LaY3Ga2 (Pmc21) / r²SCAN / PDOS(EF) of lanthanum 5d orbitals per eV per atom of La 0.62 / PDOS(EF) of lanthanum 4f orbitals per eV per atom of La 0.072 / PDOS(EF) of yttrium 4d orbitals per eV per atom of Y 0.67 / PDOS(EF) of gallium 4s orbitals per eV per atom of Ga 0.013 / PDOS(EF) of gallium 4p orbitals per eV per atom of Ga 0.24